Simulation summary

With hybrid DFT (HSE06), we obtain for the v_Al–Hᵢ pair in rhombohedral LaAlO₃ [R3̄c, No. 167] (remark: a level of v_Al–H_i may be missing) a binding energy (positive if they attract) (Fermi level at the conduction band's bottom) of -0.11 eV.